Simulation summary

* ZrO2 (Pca21), Au_i center, using elemental reference phases for the atomic chemical potentials: HSE06 hybrid DFT (remark: a lower state may be missing; not checked against measurements) formation energy with Fermi level in mid gap 6.82 eV, most stable charge with Fermi level in mid gap 1 e, formation energy with Fermi level at valence band top (charge +4) -0.05 eV, formation energy with Fermi level at valence band top (charge +3) 0.39 eV, formation energy with Fermi level at valence band top (charge +1) 4.06 eV
* rutile SnO2 (P42/mnm), Y_Sn center, using elemental reference phases for the atomic chemical potentials: r2SCAN with HSE06 band edges (remark: not checked against measurements) formation energy with Fermi level in mid gap -2.71 eV, most stable charge with Fermi level in mid gap -1 e
* rhombohedral AlF3, Co_i center, using elemental reference phases for the atomic chemical potentials: rev-vdW-DF2 with HSE06 band edges (remark: a lower state may be missing; not checked against measurements) formation energy with Fermi level in mid gap 3.82 eV, most stable charge with Fermi level in mid gap 1 e
* ferroelectric orthorhombic HfO2, Ni_i center, using elemental reference phases for the atomic chemical potentials: rev-vdW-DF2 with HSE06 band edges (remark: a lower state may be missing; not checked against measurements) formation energy with Fermi level in mid gap 3.46 eV, most stable charge with Fermi level in mid gap 1 e
* C-type Y2O3, Na_Y center, Wyckoff 8a site with 6 O neighbours, mean distance 2.28 Å, chemical potentials set to the elemental phases: HSE06 hybrid DFT (remark: a hybrid suits this metal reservoir poorly; not checked against measurements) formation energy with Fermi level in mid gap 6.54 eV, most stable charge with Fermi level in mid gap -2 e, formation energy with Fermi level at valence band top (charge -1) 11.08 eV, formation energy with Fermi level at valence band top (charge -2) 12.19 eV
* ordered Hf0.5Zr0.5O2 (Cmmm), Na_Hf center, using elemental reference phases for the atomic chemical potentials: rev-vdW-DF2 with HSE06 band edges (remark: not checked against measurements) formation energy with Fermi level in mid gap 6.76 eV, most stable charge with Fermi level in mid gap -3 e
* 3R-MoS2 (R3m), Ge on S's site, on the 3a site with 3 Mo neighbours at a mean 2.40 Å, with the pure elements as reservoirs: r2SCAN+rVV10 with HSE06 band edges (remark: not checked against measurements) formation energy with Fermi level in mid gap 2.90 eV, most stable charge with Fermi level in mid gap -1 e
* rhombohedral BaTiO3 (R3m), Ge on Ti's site, with the pure elements as reservoirs: rev-vdW-DF2 with HSE06 band edges (remark: not checked against measurements) formation energy with Fermi level in mid gap 5.10 eV, most stable charge with Fermi level in mid gap 0.00 e
* beta-Si3N4, Se_N center, at the 2c position, 3 × Si at ⟨d⟩ = 1.73 Å, Δμ = 0 for every species exchanged, relative to its elemental phase: HSE06 hybrid DFT (remark: not checked against measurements) formation energy with Fermi level in mid gap 5.80 eV, most stable charge with Fermi level in mid gap 1 e, formation energy with Fermi level at valence band top (charge +2) 2.58 eV, formation energy with Fermi level at valence band top (charge +1) 2.91 eV, formation energy with Fermi level at valence band top (charge -1) 10.38 eV
* Ta3N5 (Cmcm), interstitial Ar, with the pure elements as reservoirs: r2SCAN with HSE06 band edges (remark: a lower state may be missing; not checked against measurements) formation energy with Fermi level in mid gap 3.69 eV, most stable charge with Fermi level in mid gap 0.00 e
* tausonite (SrTiO3), Ge_Sr center, using elemental reference phases for the atomic chemical potentials: r2SCAN with HSE06 band edges (remark: not checked against measurements) formation energy with Fermi level in mid gap 4.68 eV, most stable charge with Fermi level in mid gap 2 e
* B-Ta2O5 (C2/c), Mg_Ta center, using elemental reference phases for the atomic chemical potentials: rev-vdW-DF2 with HSE06 band edges (remark: not checked against measurements) formation energy with Fermi level in mid gap 4.45 eV, most stable charge with Fermi level in mid gap -3 e
* alpha-Ga2O3 (R-3c), Pd on Ga's site, with the pure elements as reservoirs: r2SCAN with HSE06 band edges (remark: not checked against measurements) formation energy with Fermi level in mid gap 4.29 eV, most stable charge with Fermi level in mid gap 1 e
* 4H-SiC, Zr_Si center, Wyckoff 2a site with 4 C neighbours, mean distance 1.88 Å, chemical potentials set to the elemental phases: HSE06 hybrid DFT (remark: a hybrid suits this metal reservoir poorly; not checked against measurements) formation energy with Fermi level in mid gap 1.93 eV, most stable charge with Fermi level in mid gap 0.00 e, formation energy with Fermi level at valence band top (charge 0) 1.93 eV
* ordered Ga0.125Al0.875N (Cm), In_Ga center, atomically ordered alloy, each species in equilibrium with its pure elemental phase: r2SCAN with HSE06 band edges (remark: not checked against measurements) formation energy with Fermi level in mid gap 1.75 eV, most stable charge with Fermi level in mid gap 0.00 e
* Si, Li_Si center, using elemental reference phases for the atomic chemical potentials: r2SCAN with HSE06 band edges (remark: not checked against measurements) formation energy with Fermi level in mid gap 3.11 eV, most stable charge with Fermi level in mid gap 0.00 e
* Zn2SnO4 (P4122), Ca on Sn's site, with the pure elements as reservoirs: rev-vdW-DF2 with HSE06 band edges (remark: not checked against measurements) formation energy with Fermi level in mid gap 0.88 eV, most stable charge with Fermi level in mid gap -1 e
* HfSiO4 (I41/amd), B_Si center, using elemental reference phases for the atomic chemical potentials: rev-vdW-DF2 with HSE06 band edges (remark: not checked against measurements) formation energy with Fermi level in mid gap 1.56 eV, most stable charge with Fermi level in mid gap -1 e
* zinc-blende AlP (F-43m), F on P's site, with the pure elements as reservoirs: rev-vdW-DF2 with HSE06 band edges (remark: not checked against measurements) formation energy with Fermi level in mid gap -1.17 eV, most stable charge with Fermi level in mid gap 0.00 e
* Pb2ZrTiO6 (R3m), Mo_Ti center, using elemental reference phases for the atomic chemical potentials: r2SCAN with HSE06 band edges (remark: not checked against measurements) formation energy with Fermi level in mid gap 3.27 eV, most stable charge with Fermi level in mid gap 2 e
* CuAu-ordered AlGaAs<sub>2</sub>, bismuth substitutional on aluminum, ordered structure, atoms exchanged with the bulk elements: r2SCAN with HSE06 band edges (remark: not checked against measurements) formation energy with Fermi level in mid gap 2.88 eV, most stable charge with Fermi level in mid gap 1 e
* ordered In0.125Al0.875N (Cm), Cr_i center, atomically ordered alloy, each species in equilibrium with its pure elemental phase: rev-vdW-DF2 with HSE06 band edges (remark: a lower state may be missing; an unsure finite-size correction; not checked against measurements) formation energy with Fermi level in mid gap 4.95 eV, most stable charge with Fermi level in mid gap 2 e
* cubic BAs, Mg_i center, using elemental reference phases for the atomic chemical potentials: HSE06 hybrid DFT (remark: a lower state may be missing; not checked against measurements) formation energy with Fermi level in mid gap 4.60 eV, most stable charge with Fermi level in mid gap 2 e, formation energy with Fermi level at valence band top (charge +2) 2.77 eV, formation energy with Fermi level at valence band top (charge +1) 4.26 eV, formation energy with Fermi level at valence band top (charge 0) 6.08 eV
* Al7BN8 (Cm), H_i center, atomically ordered alloy, each species in equilibrium with its pure elemental phase: rev-vdW-DF2 with HSE06 band edges (remark: a lower state may be missing; not checked against measurements) formation energy with Fermi level in mid gap 0.07 eV, most stable charge with Fermi level in mid gap 1 e